At the PBE level, the Vac_O⁰ defect (6-fold site) in BaSrTi2O6 in I4mm (vs. pure elements, 40 atoms/cell) shows a formation energy of 5.10 eV.
According to r2SCAN, the O_i⁰ defect in KBa3Ru2O9 in P6_3/mmc (vs. pure elements, 30 atoms/cell) (remark: doubtful: it includes the strain energy of another functional's geometry) has a formation energy of 0.43 eV.
According to PET-MAD-S 1.6 (machine-learned potential), a neutral Pd-on-Ta antisite in Ta2PdSe6 in C2/m (27-atom cell, from the pure elements) (remark: doubtful: it includes the strain energy of another functional's geometry) has a formation energy of 3.38 eV.
At the PET-OMAD-S (machine-learned potential) level, the Se_i⁰ defect in Sn3S2Se in P-3m1 (vs. pure elements, 24 atoms/cell) shows a formation energy of 2.61 eV.
According to PBE, the B_i⁰ defect in Mo3B2 in P4/mbm (B-rich environment, 30 atoms per supercell) has a formation energy of 2.80 eV.
According to PBE+D3(BJ), the Br_i⁰ defect in HfZrBr8 in P2 (vs. pure elements, 30 atoms/cell) has a formation energy of 0.87 eV.
According to PBEsol, the Sn_Ge⁰ defect in Sn2GeSi5 in P-42m (vs. pure elements, 32 atoms/cell) has a formation energy of 0.16 eV.
According to PBEsol, the Vac_B⁰ defect (6-fold site) in NbFeB in P31m (vs. pure elements, 27 atoms/cell) has a formation energy of 2.04 eV.
At the RPBE level, the Vac_Sb⁰ defect in InGaSbBi in R3m (vs. pure elements, 28 atoms/cell) shows a formation energy of 1.55 eV.
At the LDA level, a neutral Bi vacancy in TlBiSeTe in R3m (28-atom cell, from the pure elements) (remark: doubtful) shows a formation energy of 2.29 eV.
At the PBE level, the Se_Pb⁰ defect (next to 1 S, 2 Se and 3 Te) in Pb4SSeTe2 in P-1 (vs. pure elements, 32 atoms/cell) shows a formation energy of 1.83 eV.
At the PBE level, the Cu_Se⁰ defect in LaCuOSe in P4/nmm (vs. pure elements, 32 atoms/cell) (remark: doubtful: it includes the strain energy of another functional's geometry) shows a formation energy of 3.31 eV.
At the SCC-DFTB (tight binding) level, a neutral Si vacancy (site 2 of 3) in open-framework Si (Si24) in Cmcm (36-atom cell, from the pure elements) (remark: doubtful) shows a formation energy of 4.62 eV.
At the revPBE level, a neutral Ga vacancy in MgGaAlO4 in Imma (28-atom cell, from the pure elements) (remark: doubtful: it includes the strain energy of another functional's geometry) shows a formation energy of 8.65 eV.
At the PBE level, the Vac_P⁰ defect in Ga3PAs2 in P3m1 (vs. pure elements, 24 atoms/cell) shows a formation energy of 2.90 eV.
At the PBEsol level, a neutral In-on-P antisite in InPS4 in I-4 (30-atom cell, from the pure elements) shows a formation energy of 2.43 eV.